DFT results

We ran r2SCAN on monoclinic Sb6TeSe3 (Pm) and found that its computed bandgap is 0.00 eV.
When monoclinic TlIn7Te4 (Cm) is calculated with LDA, the computed bandgap is 0.00 eV.
We ran PBEsol on tetragonal CrCoPt2 (P4/mmm) (remark: doubtful) and found that its computed bandgap is 0.00 eV.
When monoclinic W2S3Se (P21/m) is calculated with HSEsol, the computed bandgap is 1.45 eV.
When an atomically thin sheet of hexagonal AlSe (aluminum monoselenide) (P63mc) (4L) is calculated with rev-vdW-DF2, the computed bandgap is 1.30 eV.
We ran HISS on a (110)-oriented surface of tetragonal Y2ScZn (P4mm) (7.3 Å thin film) and found that its computed bandgap is 0.00 eV.
We ran HSE12s+SOC on the (001) surface of NbSi (P213) (5.0 Å film) and found that its computed bandgap is 0.00 eV.
When a (100)-oriented surface of orthorhombic Sr2Cu3O5 (Cmmm) (3.9 Å thin film) is calculated with HISS, the computed bandgap is 0.00 eV.
When Sr2SbSnP (P21/m) is calculated with HISS, the computed bandgap is 1.08 eV.
We ran HSE06 on tetragonal Nb7Ru (I4/mmm) and found that its computed bandgap is 0.00 eV.
We ran HSE03+SOC on rhombohedral CaTaN2 (R-3m) and found that its computed bandgap is 0.00 eV.
When Ca5N2SeS (Cm) is calculated with DD-RSH-CAM, the computed bandgap is 2.71 eV.
We ran TASK on a (110)-oriented surface of tetragonal Hf2CrIn (P4/mmm) (6.9 Å thin film) and found that its computed bandgap is 0.00 eV.
When Ti3Fe2Ga (P4/mmm) is calculated with r²SCAN+rVV10, the computed bandgap is 0.00 eV.
When a (010)-oriented surface of orthorhombic La5NiTe2 (Pbam) (6.3 Å thin film) is calculated with HSEsol, the computed bandgap is 0.00 eV.
We ran r²SCAN+SOC on rhombohedral Y2InP (R-3m) and found that its computed bandgap is 0.00 eV.